First-principles data

1. (110)-oriented ZnAgY$_4$ surface [P4/mmm, no. 123], slab thickness = 5.0 Å: r²SCAN+D3(BJ)-ATM surface energy 1.1 J/m²
2. (10$\bar{1}$1)-oriented Ag$_4$Au surface [R$\bar{3}$m, no. 166], slab thickness = 4.9 Å: hybrid DFT (HSE06) density of states within about 0.2 eV of the Fermi level 0.251 states/eV per atom
3. HfTiS2Se2 [Pm], sheet, 2 layers: r²SCAN+D3(BJ) electron affinity 5.6 eV
4. Al$_7$Ni$_2$Ru$_5$ [P4/mmm, no. 123]: r²SCAN+SOC density of states within about 0.4 eV of the Fermi level 0.539 states/eV per atom
5. In$_2$Ba$_3$As$_4$ [C2/m, no. 12]: r²SCAN+SOC (remark: doubtful: it includes the strain energy of another functional's geometry) formation energy -1.1 eV per atom
6. CoZr$_2$Ge [P2$_1$/m, no. 11]: DFT (r2SCAN) lattice constant a 5.421 Å, lattice constant b 3.750 Å, lattice constant c 7.501 Å, density 7.334 g/cm³, mean distance to the nearest neighbour 2.552 Å, β of the conventional cell 111.1 °
7. LuF$_3$ (lutetium fluoride) [Pm$\bar{3}$m, no. 221], neutral F$_{\mathrm{i}}$, 32 atoms per supercell: DFT (r2SCAN) largest shift of a host atom 0.930 Å
8. Cu$_3$MgO$_4$ [Cmmm, no. 65]: DFT-PBEsol (remark: doubtful) volume 9 Å³ per atom